r²SCAN predicts that intermetallic Ba$_{4}$InSn$_{3}$ (No. 25) has a stiffness coefficient c$_{11}$ of 57.3 GPa, a stiffness coefficient c$_{12}$ of 18.5 GPa, a stiffness coefficient c$_{13}$ of 13.4 GPa, a stiffness coefficient c$_{22}$ of 53.3 GPa, a stiffness coefficient c$_{23}$ of 17.2 GPa and a stiffness coefficient c$_{33}$ of 51.1 GPa.
r²SCAN+rVV10 gives CsCuBr3 (C2221) a stiffness coefficient c$_{11}$ of 33.1 GPa, a stiffness coefficient c$_{12}$ of 11.1 GPa, a stiffness coefficient c$_{13}$ of 7.6 GPa, a stiffness coefficient c$_{22}$ of 37.5 GPa, a stiffness coefficient c$_{23}$ of 8.9 GPa and a stiffness coefficient c$_{33}$ of 36.3 GPa.
r²SCAN predicts that dysprosium hafnium sulfide (Dy$_{2}$HfS$_{5}$) (No. 62) has a stiffness coefficient c$_{44}$ of 56.0 GPa, a stiffness coefficient c$_{55}$ of 53.8 GPa and a stiffness coefficient c$_{66}$ of 52.8 GPa.
r²SCAN+rVV10 gives barium gallium antimonide (Ba$_{3}$Ga$_{2}$Sb$_{4}$) (No. 15) a stiffness coefficient c$_{44}$ of 13.4 GPa, a stiffness coefficient c$_{55}$ of 11.1 GPa, a stiffness coefficient c$_{66}$ of 19.1 GPa, a stiffness coefficient c$_{15}$ of -4.4 GPa, a stiffness coefficient c$_{25}$ of -3.0 GPa and a stiffness coefficient c$_{35}$ of 8.6 GPa.
r²SCAN predicts that LaPdGeN (No. 129) has a stiffness coefficient c$_{11}$ of 155 GPa, a stiffness coefficient c$_{12}$ of 101 GPa, a stiffness coefficient c$_{13}$ of 104 GPa, a stiffness coefficient c$_{33}$ of 250 GPa, a stiffness coefficient c$_{44}$ of 66.7 GPa and a stiffness coefficient c$_{66}$ of 51.3 GPa.
r²SCAN predicts that intermetallic Co$_{4}$Al$_{11}$ (No. 2) has a stiffness coefficient c$_{24}$ of -3.2 GPa, a stiffness coefficient c$_{25}$ of 13.5 GPa, a stiffness coefficient c$_{26}$ of 1.3 GPa, a stiffness coefficient c$_{34}$ of 13.4 GPa, a stiffness coefficient c$_{35}$ of 4.7 GPa and a stiffness coefficient c$_{36}$ of 3.9 GPa.
r²SCAN gives MoPt (P4/mmm) a stiffness coefficient c$_{11}$ of 588 GPa, a stiffness coefficient c$_{12}$ of 67.2 GPa, a stiffness coefficient c$_{13}$ of 192 GPa, a stiffness coefficient c$_{33}$ of 484 GPa, a stiffness coefficient c$_{44}$ of 202 GPa and a stiffness coefficient c$_{66}$ of 71.4 GPa.
r²SCAN+rVV10 gives AsSe (P-3m1) a stiffness coefficient c$_{11}$ of 121 GPa, a stiffness coefficient c$_{12}$ of 32.4 GPa, a stiffness coefficient c$_{13}$ of 24.8 GPa, a stiffness coefficient c$_{33}$ of 32.2 GPa, a stiffness coefficient c$_{44}$ of 20.9 GPa and a stiffness coefficient c$_{14}$ of 11.4 GPa.
r²SCAN+rVV10 predicts that bismuth manganese selenide (Bi$_{3}$MnSe$_{6}$) (No. 146) has a stiffness coefficient c$_{11}$ of 70.9 GPa, a stiffness coefficient c$_{12}$ of 51.9 GPa, a stiffness coefficient c$_{13}$ of 44.0 GPa, a stiffness coefficient c$_{33}$ of 66.8 GPa, a stiffness coefficient c$_{44}$ of 13.4 GPa and a stiffness coefficient c$_{14}$ of 1.6 GPa.
r²SCAN gives Sc$_{3}$Se$_{2}$S$_{2}$ (No. 12) a stiffness coefficient c$_{44}$ of 43.5 GPa, a stiffness coefficient c$_{55}$ of 42.7 GPa, a stiffness coefficient c$_{66}$ of 55.3 GPa, a stiffness coefficient c$_{15}$ of 7.7 GPa, a stiffness coefficient c$_{25}$ of -5.6 GPa and a stiffness coefficient c$_{35}$ of 17.6 GPa.
r²SCAN+rVV10 gives brucite-type Cd(OH)$_{2}$ a stiffness coefficient c$_{11}$ of 122 GPa, a stiffness coefficient c$_{12}$ of 60.6 GPa, a stiffness coefficient c$_{13}$ of 29.1 GPa, a stiffness coefficient c$_{33}$ of 62.1 GPa, a stiffness coefficient c$_{44}$ of 21.9 GPa and a stiffness coefficient c$_{14}$ of -2.0 GPa.
r²SCAN predicts that lithium niobium oxide (LiNbO$_{3}$) (No. 12) (remark: elastically unstable) has a stiffness coefficient c$_{11}$ of 199 GPa, a stiffness coefficient c$_{12}$ of 80.0 GPa, a stiffness coefficient c$_{13}$ of -7.5 GPa, a stiffness coefficient c$_{22}$ of 211 GPa, a stiffness coefficient c$_{23}$ of 0.9 GPa and a stiffness coefficient c$_{33}$ of 98.9 GPa.
r²SCAN predicts that RhSF (No. 14) has a stiffness coefficient c$_{44}$ of 65.7 GPa, a stiffness coefficient c$_{55}$ of 39.2 GPa, a stiffness coefficient c$_{66}$ of 62.5 GPa, a stiffness coefficient c$_{15}$ of 15.1 GPa, a stiffness coefficient c$_{25}$ of 4.7 GPa and a stiffness coefficient c$_{35}$ of 23.5 GPa.
r²SCAN predicts that Sc7Rh2S2 (Imm2) has a stiffness coefficient c$_{11}$ of 148 GPa, a stiffness coefficient c$_{12}$ of 75.7 GPa, a stiffness coefficient c$_{13}$ of 67.9 GPa, a stiffness coefficient c$_{22}$ of 162 GPa, a stiffness coefficient c$_{23}$ of 61.9 GPa and a stiffness coefficient c$_{33}$ of 124 GPa.
r²SCAN+rVV10 gives Bi$_{2}$OS$_{2}$ (No. 129) a stiffness coefficient c$_{11}$ of 147 GPa, a stiffness coefficient c$_{12}$ of 77.8 GPa, a stiffness coefficient c$_{13}$ of 37.1 GPa, a stiffness coefficient c$_{33}$ of 87.1 GPa, a stiffness coefficient c$_{44}$ of 15.6 GPa and a stiffness coefficient c$_{66}$ of 79.6 GPa.
r²SCAN gives intermetallic NiPt$_{3}$ (No. 12) a stiffness coefficient c$_{44}$ of 85.7 GPa, a stiffness coefficient c$_{55}$ of 88.3 GPa, a stiffness coefficient c$_{66}$ of 75.7 GPa, a stiffness coefficient c$_{15}$ of 15.2 GPa, a stiffness coefficient c$_{25}$ of 9.4 GPa and a stiffness coefficient c$_{35}$ of -31.8 GPa.